PBEsol predicts that the (001) surface of Ni5SnAs2 (space group Immm) (11.1 Å film) has a calculated Eg of 0.00 eV.

HSE06 predicts that Cs2CdPbO4 (space group P2/m, no. 10) has a calculated Eg of 2.20 eV.

r2SCAN gives a NiCu4Al2(010) slab (space group Cm, no. 8) (d_slab = 7.1 Å) a calculated Eg of 0.00 eV.

SG4 predicts that a BaSr5O6(010) slab (space group C2/m, no. 12) (d_slab = 16.5 Å) has a calculated Eg of 1.77 eV.